According to r2SCAN+U, monoclinic Nd2MnMoO6 (P2_1/c, monoclinic) (remark: 4f moments left out) has a magnetization M of 0.0 μ_B/atom.
According to r²SCAN, orthorhombic Sc3Au4Al2 (Amm2, orthorhombic) has a G of 43 GPa and an elastic modulus (E) of 114 GPa.
At the r²SCAN level, orthorhombic NaBiCu2O4 (Fmm2, orthorhombic) shows a magnetization M of 0.0 μ_B/atom.
At the r2SCAN+rVV10 level, Na2PdO3 (C2/m) shows a volume of 11 Å3/atom.
According to PBE, TiO2-II (Pbcn) has a heat of formation of -3.0 eV atom⁻¹. Experiment gives TiO2 (rutile, P42/mnm) a formation enthalpy of -944.75 kJ/mol (298.15 K, oxygen combustion calorimetry).
At the r2SCAN+U+rVV10 level, orthorhombic Tl8Co3Cl14 (Ima2, orthorhombic) shows a heat of formation of -1.1 eV atom⁻¹.
At the r2SCAN+rVV10 level, tetragonal K2AuI4 (P4/mmm, tetragonal) shows a volume of 41 Å3/atom.
According to r2SCAN+U+rVV10, monoclinic Cs2CrSnCl6 (C2/c, monoclinic) has a magnetization M of 0.0 μ_B/atom.
At the HSE06 level, orthorhombic Cs3CuPb2Ge2 (Pmmn, orthorhombic) shows a theoretical electronic band gap of 0.9 eV.
According to HSE06, triclinic Ag3BiS3 (P-1, triclinic) has a theoretical electronic band gap of 1.8 eV.
At the r2SCAN+U level, rhombohedral Fe3IrF12 (R-3c, rhombohedral) shows a maximum atomic magnetic moment μ_max of 4.06 μB, a saturation magnetisation μ_0M_s of 0.00 T and an energy of the lowest non-ferromagnetic order relative to the ferromagnetic state of -79 meV per magnetic atom.
At the PBE level, hexagonal TiCo3B2 (P6/mmm, hexagonal) (nonmagnetic calculation) shows a volume of 10 Å3/atom.
According to r²SCAN, Ni2RhAl3 (P4/mmm) has a heat of formation of -0.8 eV atom⁻¹.
According to r²SCAN, tetragonal Eu3BeON2 (P4/mmm, tetragonal) has a theoretical electronic band gap of 0.0 eV.
At the r²SCAN level, SrBe2CrN4 (P31c) shows a magnetization M of 0.0 μ_B/atom.
According to r²SCAN, rhombohedral CsTiTe2 (R-3m, rhombohedral) (nonmagnetic calculation) has a crystal density of 5.52 g/cm^3, a cohesive energy Ec of 3.43 eV atom⁻¹ and a total DOS at the Fermi energy of 1.141 per eV per atom.
According to r²SCAN, Ba2BiF (Pnma) has a volume of 36 Å3/atom.
At the r2SCAN+rVV10 level, monoclinic Sr3Ge2As4 (C2/c, monoclinic) shows a heat of formation of -0.9 eV atom⁻¹.
At the r²SCAN level, monoclinic BaIn2P2 (P2_1/m, monoclinic) shows a heat of formation of -0.8 eV atom⁻¹.
According to r2SCAN+U+rVV10, cubic Cs2MnCl6 (Fm-3m, cubic) has a volume of 29 Å3/atom.
According to r²SCAN, tetragonal perovskite barium titanate has a crystal density of 5.96 g/cm^3, an E_hull (compound itself excluded from the hull) of -38 meV/atom and a cohesive energy Ec of 6.44 eV atom⁻¹. As measured, BaTiO3 (P4mm) has a density of 6.017 g/cm³.
At the r2SCAN+U+rVV10 level, monoclinic KTiCl3 (C2/m, monoclinic) shows a maximum atomic magnetic moment μ_max of 1.49 μB, a saturation magnetisation μ_0M_s of 0.00 T and an energy of the lowest non-ferromagnetic order relative to the ferromagnetic state of -88 meV per magnetic atom.
According to r2SCAN+U, tetragonal BeMnF4 (I-42m, tetragonal) has a heat of formation of -3.2 eV atom⁻¹.
At the PBE level, tetragonal K2Cu2TiS4 (P4_2/mcm, tetragonal) shows a crystal density of 3.13 g/cm^3 and a cohesive energy Ec of 4.00 eV atom⁻¹.